Crystal	Case	Functional	Remark	Hf 4f7/2 chemical shift referenced to the substrate's own Hf 4f7/2 line [eV]
F-terminated m-HfO2(-111) (18.3 F nm⁻²)	surface Hf atom (bonded to 3 O and 4 F, and to C of the adsorbate; 2.2 Å below the adsorbate-free surface's top heavy atom) beside intact adsorbed AlMe3, coverage = 0.76/nm2	HSE06 ΔSCF on r²SCAN+rVV10 geometries	its lab check passed, but had no case like this; the surface is metastable, as it has a lower form; partly dissociated, with a bond stretched by over 18%; at best metastable, as a reacted form is lower; a bond of the surface opens; less sure, as electrons probably drifted into a level that the hole pulls down; less sure for a transition metal in a compound	0.57